At the r²SCAN shifted to the HSE06 gap level, ordered K0.5Li0.5BiF4 [P-1] shows an index of refraction at 589 nm along a principal axis tilted 16° from b of 1.64, a 589 nm refractive index along an indicatrix axis inclined at 30° to a of 1.67 and a RI at 589 nm (24° from the c axis) of 1.68.